First-principles data

HSE06 hybrid DFT gives ordered NaIn₀.₅Ga₀.₅Te₂ (space group Amm2) a theoretical bandgap energy of 1.21 eV.
HSEsol predicts that Ge₇C (space group Pmm2) has a theoretical bandgap energy of 0.00 eV.
MN15 predicts that MgCd₅Te₆ (space group P3m1) has a theoretical bandgap energy of 2.54 eV.
HSE06 hybrid DFT predicts that SrAuSe₂ (space group C2/m) has a theoretical bandgap energy of 0.00 eV.
TM gives NiPdPb₂O₈ (space group Imm2) (at the lattice parameters of NiPdSn₂O₈) a theoretical bandgap energy of 0.00 eV.
HSEsol gives CrMnAs₂ (space group Pmn2₁) (remark: doubtful: it relaxed to a cell whose proportions differ from the given one's by over 8%) a theoretical bandgap energy of 0.00 eV.
r2SCAN-L predicts that PdCoNi₂Si₈ (space group R-3m) (P = 6 GPa) has a theoretical bandgap energy of 0.00 eV.
MS-PBEl predicts that CaPdAgSn₂ (space group C2) has a theoretical bandgap energy of 0.00 eV.
TM gives Sn5S2SeTe2 (space group R-3m) (at 6 GPa) a theoretical bandgap energy of 0.00 eV.
optB88-vdW predicts that Pb₂HgSnTeSe₃ (space group Pm) (P = 6 GPa) has a theoretical bandgap energy of 0.00 eV.
HSE06+D3(BJ) gives Nb₂Se (space group P4/nmm) (ε_biax = +1% in the (001) plane) a theoretical bandgap energy of 0.00 eV.
GW (G0W0@PBEsol) predicts that In₂Si₂O₇ (space group C2/m) has a theoretical bandgap energy of 5.00 eV.
HSE06 hybrid DFT predicts that BaSr2Ti3O9 (space group P4/mmm) has a theoretical bandgap energy of 3.27 eV.
HSE06 hybrid DFT gives Nb₂TiVO₈ (space group Cmmm) (remark: doubtful) a theoretical bandgap energy of 0.37 eV.
HSE06+D3(BJ) predicts that GeTiSe₃ (space group R-3) (P = 4.5 GPa) (remark: doubtful: a missing or small moment may come from starting with too little spin, or none) has a theoretical bandgap energy of 0.00 eV.
SCAN0 predicts that H₂ZnF₄ (space group C2/m) has a theoretical bandgap energy of 8.12 eV.
HISS gives Nb₃Mo₁₃ (space group Amm2) (P = 5 GPa) a theoretical bandgap energy of 0.00 eV.
DFT-LDA gives ordered Cd₀.₅Hg₀.₅Se₀.₅Te₀.₅ (space group Pmm2) (ε_biax = +1% in the (010) plane) a theoretical bandgap energy of 0.00 eV.
B1WC predicts that Rb2MnBr4 (space group Fmmm) has a theoretical bandgap energy of 4.36 eV.
BEEF-vdW predicts that AgCu2Cl4 (space group P-42m) (at 1 GPa) has a theoretical bandgap energy of 0.00 eV.
TASK predicts that In₂Ga₂Al₃Sb₇ (space group R3m) has a theoretical bandgap energy of 0.56 eV.
HSE06 hybrid DFT predicts that Ge4Si7C (space group P3m1) (+1.5% biaxial strain in the (0001) plane) has a theoretical bandgap energy of 0.00 eV.
PBEsol+DMFT gives CrWPt₆ (space group P-6m2) a theoretical bandgap energy of 0.00 eV.
DFT (PBEsol) predicts that Co₄CuSe₈ (space group F-43m) (ε_biax = +1% in the (111) plane) has a theoretical bandgap energy of 0.00 eV.